DFT results

At the ωB97M-V//r2SCAN+rVV10 level, the etch step (*Si)SiH3 + HCl(g) → *SiH + SiH3Cl(g) (HCl breaking the last Si-Si back bond) on Si(111) with every top Si atom bearing a single H (periodic surface cell, 1.15 nm² in area) (remark: not checked against measurements) shows a reactant adsorption energy before reaction (negative means binding) of -0.14 eV, an E_rxn, isolated reactants to isolated products of -0.62 eV, an energy of the adsorbed product state with respect to the separated reactants of -0.83 eV and an E_des of the gaseous product of 0.21 eV.

According to r2SCAN, In_i in a-Si:H ([H] = 10 at.%) (q = +1, mean over supercells) (remark: a learned potential made the glass) has a net spin moment at the initial site of the migration path of 0 μ_B, a distance from In to its nearest atom at the start of migration of 2.71 Å and a network deformation energy of the glass in the initial configuration of the diffusion hop of 1.46 eV.

At the rev-vdW-DF2 level, CCHC on the (0001) surface of ruthenium shows a shortest C-Ru distance (adsorbate C, surface Ru) of 2.00 Å, a carbon–carbon bond length in the adsorbate of 1.46 Å and a C–H bond length in the adsorbate of 1.10 Å.

According to ωB97M-V//ωB97X-D3(BJ), the gas-phase dissociative electron attachment e⁻ + AlH3(OMe2) → AlH3⁻ + Me2O (remark: not checked against measurements) has a thermodynamic threshold energy at 0 K of 0.71 eV.

At the r2SCAN level, polar orthorhombic (Pca21) HfO2 with Ti on 6.25% of the cation sites ((111) film at -1% biaxial strain, one quasi-random Hf30Ti2O64 cell, uniform polarization reversal with the polar and spacer layers swapping roles) (remark: the same calculation in r2SCAN+rVV10 missed its lab check; real films switch at far lower fields) shows an intrinsic Ec from the steepest slope of the path (forward) of 10.0 MV/cm and an intrinsic coercive field for backward switching, from the steepest slope of the energy path of 10.0 MV/cm.

According to HSE06 on r2SCAN geometries, a Ga atom (bonded to 4 O; 3.81 Å from the defect) at interstitial H (charge +1; as a hydroxyl; nearest metals Ga at 2.4 Å, Ga at 2.7 Å, Zn at 2.7 Å, Ga at 2.8 Å and Ga at 3.2 Å) in non-crystalline InGaZnO₄ (remark: such values missed their lab check; a learned potential made the glass; includes a lasting rearrangement of the glass) has a ⁷¹Ga C_Q of 12.5 MHz.

According to r2SCAN+rVV10, a free-standing (001) film of 6 cation layers cut from tetragonal (P42/nmc) ZrO2 (indexed on a 3.6 × 3.6 × 5.2 Å cell, with 1 × (3 O replaced by 2 N) on each face per 26 Å² cell) (remark: not checked against measurements; it may have no barrier to the lower form; only metastable) has a surface stress along the 5.08 Å cell edge (tensile positive) of -7.55 N/m, a diagonal component of the surface stress tensor perpendicular to the 5.08 Å lattice vector (tension taken as positive) of -7.31 N/m and a shear surface stress abs(f12) (axis 1 along the 5.08 Å lattice vector) of 4.13 N/m.

At the HSE06 level, a Ga vacancy with added H near the interface of amorphous SiO2 on amorphous InGaZnO4 (model 2) (2.4 Å into the a-InGaZnO₄ from interface 1) (remark: one site in one model) shows a net spin magnetic moment in charge state -2 of 0.00 μ_B, a shortest bond length of the H atom, to O, charge state -2 of 0.969 Å and a q_IAO(H), charge state -2 of 0.40 e.

According to optB88-vdW//rev-vdW-DF2, Cu(CF3C(O)CC(CF3)O)(vtms) adsorbed on Al-terminated θ-CuAl2(001) (vtms: vinyltrimethylsilane, SiC5H12) (remark: the same calculation in rev-vdW-DF2 missed its lab check) has a formation energy (against Cu(s), CH4(g), SiH4(g), H2O(g), HF(g) and H2(g)) of 9.22 eV.

At the r2SCAN+rVV10 level, the removal of one surface atom as IrCl3(g) on clean Ir(111) surface after uptake of 7.9 Cl atoms/nm² (periodic surface cell, 0.76 nm² in area) (remark: not checked against measurements; an upper bound) shows a minimum removal energy over the sites sampled, any ligands coming from the surface of 6.85 eV.

According to r2SCAN ΔSCF on r2SCAN+rVV10 geometries, a Hf atom (in Cl3Hf; bonded to 3 Cl, and to 3 O of the surface) of reacted HfCl4 (split into Cl3Hf (on O) and Cl (with no bond to the surface)) on AlN(0001) with 75% OH and 25% H₂O on the top-layer Al sites (adsorption density 1.00 nm⁻²) (remark: its lab check passed, but had no case like this; the slab has an unscreened polarization field; the surface is metastable, as it has a lower form; the slab's own field lowers the top's lines by roughly 0.55 eV against the substrate's; its calibration, in a metal, may not carry over; other products may be lower; less sure for a transition metal in a compound) has a Hf 4f7/2 core-level binding energy (CLBE, from the surface's pre-adsorption vacuum level, aligned to one measured peak) of 21.96 eV.

According to r2SCAN, an In dangling bond (backed by two P and one O) with added H near the interface of Al2O3 on In-terminated InP(001) (0.4 Å inside InP from interface 1, the cation-terminated top InP (001) surface capped by Al₂O₃) (remark: one site in one model; includes a wider rearrangement of the stack; a lower structure may be missing; not checked against measurements) has an E_pass (vs. H₂ molecules, EF at InP midgap, exothermic if negative) of 0.00 eV.

At the DLPNO-CCSD(T)/CBS//B3LYP-D4 plus ωB97M-V/SMD solvation level, aqueous-phase HF attack cleaving the Hf–N linkage of the Hf(OH)₃-NH₂ cluster representing an oxidized hafnium nitride surface (pathway with the entering group first bound to the metal, at 1 M etchant with 3 more explicit waters) (remark: this method missed its lab check; the change with temperature is unreliable; the metal has fewer neighbors than in many solids, so may react far more easily than its film; the metal may hold too few waters; ωB97M-V's barriers on metals are below measured ones) shows a base-10 logarithm of the per-bond Eyring rate in s⁻¹ at 80 °C and an etchant concentration of 1 mol L⁻¹ of 4.0.

At the ωB97M-V/SMD//B3LYP-D4 with no outer waters level, the aqueous conversion of [Hf(C2H5NO2)(OH)2(H2O)3]²⁺ (distorted pentagonal bipyramidal, singlet, ligand bound by 2 carboxyl O, protonated at amine N) to [Hf(C2H5NO2)(OH)2(H2O)3]²⁺ (octahedral, singlet, ligand bound by 1 carboxyl O, protonated at amine N) (ligand, in any protonation state: glycinate) (remark: not checked against measurements) shows a standard Gibbs free energy change at 25 °C of -2.2 kJ mol⁻¹.

According to RPBE//r2SCAN+rVV10, the reaction Y* + 3 F* + 3 CH4(g) → Y vacancy + Y(CH3)3(g) + 3 HF(g) at a top Y atom (originally bonded to 8 F) on (010) surface of YF₃ (periodic surface cell, 1.66 nm² in area) (remark: r2SCAN+rVV10 missed its lab check on which materials etch) has an energy change of the overall reaction per etched atom of 11.57 eV.

According to CCSD(T)//ωB97X-D3(BJ), the gas-phase reaction e + RuBr₂ → RuBr + Br⁺ + 2e (remark: not checked against measurements; includes a large, rough spin-orbit shift) has a thermodynamic threshold energy at 0 K of 15.08 eV.